With DD-PBE0 on HSE06 geometries, we obtain for the As-Fe pair (AsN–FeGa) in wurtzite GaN (charge -1, spin 2, about C1 symmetry, nucleus: Ga with 4 N at 1.90 to 1.96 Å, 3.27 Å from the atom with the most spin) (remark: the isotropic part lacks core polarization) an isotropic ⁶⁹Ga hyperfine coupling a of 9.62 MHz and an axial ⁶⁹Ga hyperfine coupling b (A∥ = a + 2b) of 0.70 MHz.